Within HSE06 on r²SCAN geometries, an O atom (bonded to 4 Zn at 1.94 to 2.11 Å) in amorphous InGaZnO$_4$ (defect-free, quenched sample 2) (remark: such values missed their lab check; a learned potential made the glass) is found to have a ¹⁷O QCC (C_Q) of 1.71 MHz.